## an O vacancy with added H near the interface of amorphous SiO2 on amorphous InGaZnO4 (model 2), 6.6 Å into the amorphous InGaZnO4 from interface 1
HSE results
remark: one site in one model; the passivant doesn't stay bonded at the defect; includes a wider rearrangement of the stack; its depth differs with its charge; not checked against measurements
binding energy (positive if bound) relative to interstitial H 5.0 Å into the amorphous InGaZnO4 (Fermi level at the CBM of amorphous InGaZnO4): 1.17 eV